Calculated properties

At the DFT (PBE) level, B2AlSb3 [P3m1] shows a mass density of 5.230 g/cm³, an average nearest-neighbor distance ⟨dNN⟩ of 2.365 angstrom, a unit-cell edge length a of 3.920 angstrom, a c-axis lattice parameter of 19.75 angstrom and a ⟨d⟩ from the B site to its 4 NNs of 2.353 angstrom.
According to DFT (PBEsol), B2 CdAu (remark: doubtful) has a mass density of 14.00 g/cm³. Experiment gives CdAu (trigonal, P31m) a density of 14.02 g/cm³ (298 K, X-ray density, X-ray diffraction).
According to DFT (PBE), tetragonal strontium iron osmium oxide Sr2FeOsO6 [P4/mmm] (ordering with P4/mmm symmetry, 67% of pairs unlike) has a mass density of 6.931 g/cm³ and an average nearest-neighbor distance ⟨dNN⟩ of 2.122 angstrom.
At the DFT (PBEsol) level, tetragonal yttrium aluminum nitride Y2Al3N5 [I4/mmm] shows a mass density of 4.869 g/cm³, an average nearest-neighbor distance ⟨dNN⟩ of 1.991 angstrom, a unit-cell edge length a of 3.243 angstrom, a c-axis lattice parameter of 21.32 angstrom and a ⟨d⟩ from the Al site to its 6 NNs of 2.181 angstrom.
At the DFT (PBE) level, trigonal Pt-Bi compound Pt3Bi2 [P-3m1] shows a mass density of 14.56 g/cm³, a c-axis lattice parameter of 6.479 angstrom and a first-shell ⟨d⟩ at the Pt site of 2.960 angstrom.
According to PBE+D3(BJ), monoclinic SbBr3 [C2/m] has a mass density of 4.410 g/cm³, an average nearest-neighbor distance ⟨dNN⟩ of 2.826 angstrom, a unit-cell edge length a of 6.991 angstrom, a b lattice parameter of 12.12 angstrom, a c-axis lattice parameter of 6.824 angstrom and a β angle of the conventional unit cell of 109.7 °. In the lab, SbBr3 (phase not stated) shows a density of 4.35 g/cm³ (298 K).
According to DFT (PBEsol), monoclinic In3PAsSb [Cm] has a mass density of 5.426 g/cm³, an average nearest-neighbor distance ⟨dNN⟩ of 2.610 angstrom, a unit-cell edge length a of 14.45 angstrom, a b lattice parameter of 4.354 angstrom, a c-axis lattice parameter of 6.154 angstrom and a β angle of the conventional unit cell of 115.2 °.
At the DFT (PBEsol) level, trigonal indium gallium aluminum phosphide In4GaAlP6 [P3m1] shows a mass density of 4.342 g/cm³, an average nearest-neighbor distance ⟨dNN⟩ of 2.459 angstrom, a unit-cell edge length a of 4.045 angstrom, a c-axis lattice parameter of 20.02 angstrom and a first-shell ⟨d⟩ at the P site of 2.483 angstrom.
According to DFT (PBE), rhombohedral ordered Mg0.2Zn0.8S [R3m] has a mass density of 3.570 g/cm³, an average nearest-neighbor distance ⟨dNN⟩ of 2.366 angstrom, a unit-cell edge length a of 3.883 angstrom, a c-axis lattice parameter of 47.67 angstrom and a ⟨d⟩ from the Mg site to its 4 NNs of 2.425 angstrom.
According to DFT (PBE), wurtzite HgS [P6_3mc] has a mass density of 7.155 g/cm³, an average nearest-neighbor distance ⟨dNN⟩ of 2.594 angstrom, a unit-cell edge length a of 4.244 angstrom, a c-axis lattice parameter of 6.925 angstrom and a ⟨d⟩ from the Hg site to its 4 NNs of 2.598 angstrom. When HgS (phase not stated) is measured, the density is 8.1 g/cm³.
According to DFT (PBEsol), Heusler FeCo2In ((001) in-plane biaxial strain of -1.5%) has a mass density of 9.495 g/cm³, an average nearest-neighbor distance ⟨dNN⟩ of 2.541 angstrom, a minimum first-shell distance around In of 2.541 angstrom, a maximum first-shell In–neighbour separation r_max of 2.541 angstrom and a strain component in the direction normal to (001) of 2.195 %.
According to DFT (PBE), orthorhombic hafnium silicide HfSi [Cmcm] has a mass density of 8.536 g/cm³, an average nearest-neighbor distance ⟨dNN⟩ of 2.723 angstrom, a unit-cell edge length a of 3.736 angstrom, a b lattice parameter of 6.465 angstrom, a c-axis lattice parameter of 6.655 angstrom and a ⟨d⟩ from the Hf site to its 6 NNs of 2.723 angstrom. Measurements on HfSi (Pnma) find a density of 10.28 g/cm³ (X-ray).
At the DFT (PBEsol) level, rhombohedral SiC [R3m] shows a mass density of 3.177 g/cm³, an average nearest-neighbor distance ⟨dNN⟩ of 1.819 angstrom, a unit-cell edge length a of 2.869 angstrom, a c-axis lattice parameter of 35.28 angstrom and a ⟨d⟩ from the C site to its 4 NNs of 1.756 angstrom. Experiment gives SiC (phase not stated) a density of 3.22 g/cm³ (true density).
At the DFT (PBEsol) level, cubic Lu-Y-Os-Mg compound LuYOsMg [F-43m] (ε_[110] = +1.6%, uniaxial) shows a mass density of 9.569 g/cm³, an average nearest-neighbor distance ⟨dNN⟩ of 2.972 angstrom, a minimum first-shell distance around Os of 2.965 angstrom, a maximum first-shell Os–neighbour separation r_max of 3.032 angstrom and a strain averaged over the two transverse directions of -0.539 %.
According to DFT (r2SCAN), cubic lithium oxide Li2O3 [Pn-3m] has a mass density of 2.377 g/cm³, an average nearest-neighbor distance ⟨dNN⟩ of 1.915 angstrom, a unit-cell edge length a of 4.421 angstrom and a ⟨d⟩ from the Li site to its 6 NNs of 1.915 angstrom.
According to DFT (PBE), SnGe [P63/mmc] has a mass density of 6.317 g/cm³, an average nearest-neighbor distance ⟨dNN⟩ of 2.930 angstrom, a unit-cell edge length a of 4.102 angstrom, a c-axis lattice parameter of 6.903 angstrom and a closest interatomic contact involving tin of 2.930 angstrom.